{"compound": "Nb3Ir4Sn4", "space_group": "P-43m", "method": "r2SCAN", "crystal density [g/cm3]": 10.60, "signed distance to the hull of all other phases (positive above) [meV/atom]": 306, "energy of cohesion [eV/atom]": 5.82, "Fermi-level density of states [per eV per atom]": 0.88}
{"compound": "InUNS2", "space_group": "P4/nmm", "method": "r2SCAN", "remark": "the magnetic order is undecided", "largest atom-resolved magnetic moment [μ_B]": 1.45, "saturation magnetization [T]": 0.20, "magnitude of the spin polarization at the Fermi level [%]": 82, "magnetic energy difference ΔE = E_other − EFM (lowest-energy other order) [meV per magnetic atom]": 0.0}
{"compound": "orthorhombic Pd₂CoK₂S₄", "space_group": "No. 69", "method": "r2SCAN", "largest atom-resolved magnetic moment [μ_B]": 1.09, "saturation magnetization [T]": 0.00, "magnetic energy difference ΔE = E_other − EFM (lowest-energy other order) [meV per magnetic atom]": -4}
{"compound": "tetragonal CdMgLi₂P₂", "space_group": "No. 115", "method": "r2SCAN", "crystal density [g/cm3]": 3.21, "signed distance to the hull of all other phases (positive above) [meV/atom]": -41, "energy of cohesion [eV/atom]": 2.85}
{"compound": "orthorhombic Co₂HfP₂", "space_group": "No. 62", "method": "r2SCAN", "volume per atom [Å^3/atom]": 12.7}
{"compound": "triclinic Be₂Li₁₀O₇", "space_group": "No. 2", "method": "PBE", "calculated band gap [eV]": 4.88}
{"compound": "Fe2O(PO4)", "space_group": "C2/c", "system": "element: Fe", "method": "PBEsol+U+V", "average Hubbard interaction ⟨U⟩ by the linear-response (LR) method [eV]": 6.89, "mean linear-response V (metal–ligand) [eV]": 1.12, "d-state share of the valence band edge calculated with PBEsol+U+V [%]": 30}
{"compound": "orthorhombic RuFeSi", "space_group": "No. 62", "method": "PBEsol", "heat of formation [eV/atom]": -0.42}
{"compound": "orthorhombic AlSO₄F", "space_group": "No. 24", "method": "r2SCAN", "heat of formation [eV/atom]": -2.21}
{"compound": "cubic calcium gallate", "space_group": "No. 227", "method": "r2SCAN+U", "bulk modulus K [GPa]": 166}
{"compound": "BeB3", "space_group": "P-43m", "system": "no spin", "method": "PBE", "volume per atom [Å^3/atom]": 6.7}
{"compound": "rhombohedral Ti₂MgB₂O₂", "space_group": "No. 166", "method": "PBE", "heat of formation [eV/atom]": -1.91}
{"compound": "orthorhombic FeMn₂OF₅", "space_group": "No. 29", "method": "r2SCAN+U", "magnetic moment [μ_B/atom]": 0.00}
{"compound": "tetragonal AgLi₂AsSe₄", "space_group": "No. 82", "method": "HSE06", "calculated band gap [eV]": 1.89}
{"compound": "alpha-chromia", "system": "transition: Néel", "method": "r2SCAN+U fit to orders", "paramagnetic Curie temperature θp by total-energy mapping of magnetic orders [K]": -163, "magnon bandwidth W from a fit to the energies of magnetic configurations [meV]": 59, "magnon velocity vm by energy-mapping analysis [km/s]": 11.8, "lab value": "Curie-Weiss temperature -485 K (Al2O3 type)"}
{"compound": "monoclinic V₂Cs₇I₅Br₆", "space_group": "No. 12", "method": "r2SCAN+U", "magnetic moment [μ_B/atom]": 0.00}
{"compound": "hexagonal LiNa₅Sb₂", "space_group": "No. 187", "method": "a fit to the RPA's screening (on r2SCAN's bands)", "inverse screening length μ [Å⁻¹]": 0.98}
{"compound": "monoclinic Ni₂O₂F", "space_group": "No. 12", "method": "r2SCAN", "volume per atom [Å^3/atom]": 10.4}
{"compound": "triclinic Cd₁₃Sb₁₀", "space_group": "No. 1", "method": "r2SCAN+rVV10", "energy of cohesion [eV/atom]": 2.02}
{"compound": "monoclinic BiAs₂Te₃I₃", "space_group": "No. 12", "method": "r2SCAN+rVV10", "volume per atom [Å^3/atom]": 38.5}
{"compound": "tetragonal Rh₂RuCeB", "space_group": "No. 123", "method": "r2SCAN", "magnetic moment [μ_B/atom]": 0.09}
{"compound": "half-Heusler RuMnSb", "method": "r2SCAN", "crystal density [g/cm3]": 8.22, "signed distance to the hull of all other phases (positive above) [meV/atom]": 60, "energy of cohesion [eV/atom]": 4.20, "Fermi-level density of states [per eV per atom]": 0.50}
{"compound": "BeIn2I6", "space_group": "P1", "method": "PBEsol", "magnetic moment [μ_B/atom]": 0.00}
{"compound": "LiOH·H2O", "space_group": "Cm", "method": "r2SCAN+D4", "crystal density [g/cm3]": 1.55, "signed distance to the hull of all other phases (positive above) [meV/atom]": 74, "lab value": "LiOH(H2O) (C2/m): density 1.51 g/cm³ (293 K)"}